Simulation summary

zircon-type hafnium silicate, V_O, charge -3, spin 1/2, about Cs symmetry, nucleus: Hf with 8 O at 2.09 to 2.38 Å, 5.79 Å from the atom with the most spin by PBEsol on HSE06 geometries (remark: the state is in doubt) → N↑ − N↓ in the atom's Voronoi cell 0.021 electrons
the gas-phase dissociative electron attachment e⁻ + InCl3 → InCl2 + Cl⁻ by ωB97M-V//ωB97X-D3(BJ) (remark: not checked against measurements) → reaction threshold energy from thermochemistry at 0 K 0.10 eV
short-circuited SrVO3(001)/wurtzite AlN(0001)/SrVO3(001) capacitor with VO2-terminated electrodes, cubic-phase perovskite SrVO3 strained onto a film of 8 cation planes, atomically abrupt contacts, single-domain state by r2SCAN+rVV10 (remark: not checked against measurements) → lower principal misfit strain in the electrode fitted to the film (+ tensile, − compressive) -0.6 %, maximum principal strain of the electrode matched to the film (tensile positive) 3.3 %
reduced-density amorphous InGaZnO4 (ρ = 4.75 g cm⁻³), O atom (bonded to 2 In and 2 Zn; 2.98 Å from the defect) at an O vacancy holding two H (charge +2; as one H on metal and a hydroxyl; the missing O was bonded to 2 In, 1 Ga and 1 Zn; nearest metals Ga at 1.9 Å, In at 2.2 Å, In at 2.6 Å, Zn at 2.6 Å and Zn at 3.5 Å) by LAK on r2SCAN geometries (remark: such values missed their lab check; a learned potential made the glass) → ¹⁷O NMR quadrupolar coupling parameter C_Q -2.00 MHz
the gas-phase dissociation CuCp(PH3)⁺ → CuCp + PH3⁺ by ωB97M-V//ωB97X-D3(BJ) (remark: not checked against measurements) → reaction energy for dissociation at 0 K 4.32 eV
reaction cyclo[C(CF3)CHC(CF3)OSiO]* → SiOC(CF3)(CHC(CF3)(O))* on Rh(111) by rev-vdW-DF2 → r(O···Si) of the scissile bond in the transition structure 2.33 Å, imaginary frequency of the transition state (magnitude, rigid slab) 75 1/cm, Bader charge on the adsorbate in the transition state (net) 0.03 e, ΔZPE‡ (forward) -0.04 eV
Cu/Cu(100), single adatom at a close-packed step by transition-state theory on RPBE with r2SCAN+rVV10's prefactor (remark: the same calculation in r2SCAN+rVV10 missed its lab check on barriers) → per-path rate constant for adatom hopping on the terrace at 25 °C 12000 s⁻¹, per-path rate constant for adatom hopping on the terrace at 100 °C 590000 s⁻¹, per-path rate constant for adatom hopping on the terrace at 250 °C 5.2e+07 s⁻¹, per-path rate constant for adatom hopping on the terrace at 400 °C 6.3e+08 s⁻¹
wurtzite ZnO with Mg on 16.7% of the cation sites, (0001) film at -1% biaxial strain, one quasi-random Zn40Mg8O48 cell, lowest unconstrained path found for polarization reversal in 48 formula units by r2SCAN+rVV10 → V/N_cation at the transition state 23.66 Å^3, (c/a)_TS 1.669, theoretical E_gap (at the transition state) 1.59 eV
gas-phase fragmentation [CoF(OH)]⁺ → [CoF]⁺ + OH by ωB97M-V//ωB97X-D3(BJ) (remark: not checked against measurements) → reaction energy for dissociation at 0 K 2.69 eV
wurtzite AlN with Mg on 25% of the cation sites and Ge on 25% of the cation sites, stress-free, one quasi-random Al24Mg12Ge12N48 cell by r2SCAN+rVV10 (remark: the same calculation in HSE06 missed its lab check) → theoretical E_gap (counting any defect levels) 2.23 eV
a Ga dangling bond (backed by three N) near the interface of SiO2 on the polar faces of GaN, 0.7 Å into the GaN from interface 1, the Ga face, (0001), of GaN against SiO2, total charge 0, reaction: among the atoms of Ga• + HF, a step that breaks Ga-O, Ga-F, Ga-O and O-H and forms Ga-F and H-H by LC-ωPBE (remark: one path at one site in one model; an end point may not be fully relaxed; may include a change elsewhere in the stack; not checked against measurements) → ΔEFS vs. DB⁰ + HF(g) -0.73 eV, E(separated products) − E(separated reactants) 0.42 eV
gas-phase EI fragmentation pathway NbO2(OH) + e⁻ → NbO(OH) + O⁺ + 2e⁻ by r2SCAN-D4//ωB97X-D3(BJ) (remark: not checked against measurements) → reaction threshold energy from thermochemistry at 0 K 20.53 eV
amorphous Al2O3 with 7.2 OH per nm², MoOCl4 adsorbed on a full inhibitor layer of butylphosphonic acid (bound by BuPO3H2 + OH* → PC4H10O3* + H2O; 5.4 per nm²), 1.11 nm² cell by r2SCAN+rVV10 (remark: one patch of a glass that a learned potential made; the reference layer relaxed to a lower form; the slab has a lower form) → closest approach of the molecule's Cl to any inhibitor H atom 2.81 Å, z(Mo, precursor) − z(top heavy atom, undisturbed layer) -0.4 Å, net Bader charge of the adsorbed molecule -0.02 e
reaction Ru(EtCp)(dmpd)* → Ru(CH3C(CH)CHC(CH2)CH3)(EtCp)* + H* on Ru(0001), dmpd: 2,4-dimethylpentadienyl by harmonic transition-state theory on optB88-vdW//rev-vdW-DF2 (remark: the same calculation in rev-vdW-DF2 missed its lab check on barriers) → log10 of the reverse reaction rate per site in s⁻¹ at unit coverages and 300 °C -15.1, common logarithm of the reaction probability per molecule striking the surface from the gas at 300 °C 0.0
free-standing (010) slab of polar orthorhombic (Pca21) Hf0.5Zr0.5O2 with 6 cation layers, pristine surfaces, 2×1 lateral cell, c-axis polarization, Hf and Zr occupying alternate cation planes by one-shot HSE06 on r2SCAN+rVV10 orbitals and geometries (remark: this method missed its lab check; the k-mesh can miss a band edge) → average bulk-referenced IP of the two surfaces 9.14 eV
gaseous Si(iBu)Cl2⁺, singlet, cation of: dichloro(isobutyl)silicon by ωB97X-D3(BJ) → stockholder (Hirshfeld) charge on Si 0.57 e, Hirshfeld charge on the isobutyl ligand 0.30 e, Hirshfeld charge per Cl atom 0.06 e
an isolated pair of neutral Ti and Pd atoms, lowest electronic state found, the interaction energy over the bare nuclei's repulsion by scalar-relativistic r2SCAN (remark: not checked against measurements) → screening function at an interatomic distance of 0.25 Å 0.178, screening function at an interatomic distance of 0.3 Å 0.141, screening function at an interatomic distance of 0.35 Å 0.110, screening function at an interatomic distance of 0.4 Å 0.0879, screening function at an interatomic distance of 0.45 Å 0.0713, screening function at an interatomic distance of 0.5 Å 0.0584
gaseous Ga(NEt2)2⁺, singlet, cation of: bis(diethylamido)gallium by ωB97X-D3(BJ) → stockholder (Hirshfeld) charge on Ga 0.67 e, least positive Hirshfeld charge on one diethylamido ligand 0.14 e, most positive Hirshfeld charge on one diethylamido ligand 0.19 e
CH3CCH adsorbed on Mo(110) by detailed balance with unit sticking on optB88-vdW//rev-vdW-DF2 (remark: the same calculation in rev-vdW-DF2 missed its lab check on binding energies) → common logarithm of the desorption rate coefficient k_des in s⁻¹ at 200 °C -23.4, common logarithm of the desorption rate coefficient k_des in s⁻¹ at 300 °C -16.2, common logarithm of the desorption rate coefficient k_des in s⁻¹ at 400 °C -11.3
amorphous SiO2 with 4.1 OH per nm², band of the antisymmetric Si-O stretch of O bonded to two Si (mixed with the rock of CH3 bonded to N; one mode per cell) at the reacting site after the step O-H* + SiMe3(NMe2) → O-SiMe2(NMe2)* + CH4, 1.5 nm² cell by r2SCAN+rVV10 (remark: one small patch, and a learned potential made the glass; noisy force constants; the product may have lower forms) → Cartesian force constant of the bonded pair projected onto the bond axis 26.1 eV/Å², band composition (share of the assigned motion) 57 %
co-substituted orthorhombic HfO2 (space group Pbcn, No. 60) with cation-site occupancies of 3.12% La and 3.12% Al and 1.56% of the O sublattice unoccupied to balance the charge, no applied stress, one SQS realization with cell contents Hf30LaAlO63 by r2SCAN+rVV10 → effective coordination number of lanthanum 5.4, average bond length of La 2.363 Å, effective coordination number of hafnium 5.7, average bond length of Hf 2.077 Å, effective coordination number of aluminum 5.9, average bond length of Al 1.961 Å
Si(100)-(2×1) with H-Si-Si-H dimers versus OH-terminated amorphous SiO2 (4.1 groups/nm²), initial uptake of Si2Cl6 after the inhibitor (dimethylamino)trimethylsilane (100 Pa; a full layer wherever it stays), at 10 Pa precursor by transition-state theory on ωB97M-V//r2SCAN+rVV10 (no better than guessing on published processes) (remark: r2SCAN+rVV10 missed its lab check on sticking probabilities; first steps on ideal surfaces, not a film's selectivity; one patch of a glass that a learned potential made; the limits are for a further step that takes 1 s or no time; the slab has a lower form; this approach missed its lab check on selectivity) → lower bound on log10 of the uptake rate on hydrogen-terminated silicon relative to SiO2 at 250 °C 0.6, upper limit at 250 °C of log10(uptake rate on H-terminated Si / uptake rate on SiO2) 3.9
the gas-phase reaction Ga(NEt2)3 → Ga(NHEt)(NEt2)2 + C2H4 by PBE0-D3(BJ) → magnitude of the imaginary frequency at the transition state 896 1/cm, RTS(C-H) for bond breaking 1.721 Å, RTS(N-C) for bond breaking 1.557 Å, RTS(N-H) for bond formation 1.137 Å
Ta2Si (ditantalum silicide) (space group I4/mcm), 0.2 at.% Si-rich by r2SCAN + transition-state theory with r2SCAN vibrations (remark: this method missed its lab check on diffusion in compounds; a lower path may exist) → local Arrhenius slope −kB ∂ln D/∂(1/T) at 300 °C for net-transport, non-tracer D of whole formula units within the basal plane 4.86 eV, log10 D of whole formula units (D in cm²/s, net transport, not tracer) at 100 °C, perpendicular to the c axis -70.5, log10 D of whole formula units (D in cm²/s, net transport, not tracer) at 300 °C, perpendicular to the c axis -47.7, log10 D of whole formula units (D in cm²/s, net transport, not tracer) at 400 °C, perpendicular to the c axis -41.3, in-plane (basal) D0 of the net-transport diffusivity of complete formula units, not tracer 1e-05 cm²/s, basal-plane activation volume for net diffusive transport of whole formula units (not tracer diffusion) 1.22 atomic volumes
CH2NH2(a) → CHNH2(a) + H(a) on CoSi(100)-Co/Si by harmonic transition-state theory on RPBE//rev-vdW-DF2 (remark: the barrier may be too low, as DFT didn't follow the whole path) → log10(kf/s⁻¹) at 200 °C 4.7, log10(kf/s⁻¹) at 300 °C 6.4, log10(kf/s⁻¹) at 400 °C 7.6, log10 of the reverse reaction rate per site in s⁻¹ at unit coverages and 300 °C 8.7
one H atom captured in an O vacancy in a-InGaZnO_x (In:Ga:Zn = 2:3:1), charge -1, H coordinated by Zn at 1.69 Å and In at 1.91 Å, nearest-neighbour O of H at 2.51 Å by r2SCAN (remark: a learned potential made the glass; this method's wavenumbers just missed their lab check) → highest harmonic vibrational frequency of H 1450 1/cm, net atomic charge of H from Bader analysis -0.43 e
B-doped wurtzite Al0.67Sc0.33N with B on 8.33% of cation sites, film orientation (0001), +1% biaxial strain, Al28Sc16B4N48 simulation cell, one quasi-random structure by r2SCAN+rVV10 (remark: this method missed its lab check) → ion-clamped dielectric constant perpendicular to c 5.13, high-frequency dielectric constant parallel to the c axis 5.39
monoclinic hafnia, Si_Hf-C_O pair, charge +4, at a 3-fold site of O, C1 symmetry, local vibrational mode: the 3rd highest of 3 by PBEsol at r2SCAN's lattice (remark: its lab check passed, but had no case like this; may lie within the host's longitudinal optical band) → mode frequency (harmonic) 840 1/cm
aqueous [RuO(O2)(OH)2(H2O)], trigonal bipyramidal, triplet, ligand bound by 1 O; ligand, in any protonation state: peroxide by ωB97M-V/SMD//B3LYP-D4 with no outer waters (remark: a ligand is largely a radical, so the oxidation state is only formal) → Wiberg index of the ruthenium–oxygen bond to the ligand 0.50, Ru–oxo bond order (Wiberg) 1.64, Wiberg bond order of the Ru–hydroxide bond 0.74, Wiberg bond index for Ru–O(aqua) 0.24
HCHO on the bare p(2×2)-reconstructed Si(100) surface with buckled dimers, undissociated, 0.85 molecules/nm² by ωB97M-V//r2SCAN+rVV10 (remark: the same calculation in r2SCAN+rVV10 missed its lab check) → adsorbate binding energy Eb (more negative = stronger binding) -2.71 eV
H/Si(001)-(2×1), reaction BH3(g) + H* → BH2* + H2(g) (exchange with a surface group; the two bonds swap partners) at a surface Ge atom next to Ge, 2.36 nm² surface cell by HSE06-D3(BJ)//r2SCAN+rVV10 (remark: not checked against measurements) → reaction energy with both reactants and products at infinite separation -0.28 eV
the reaction AlClI2* → AlI2* + Cl* on Al-terminated θ-CuAl2(001) by r2SCAN+rVV10//rev-vdW-DF2 (remark: the same calculation in rev-vdW-DF2 missed its lab check) → reaction barrier measured from the adsorbed reactant 0.39 eV, ETS − E(gas-phase reactant) -1.68 eV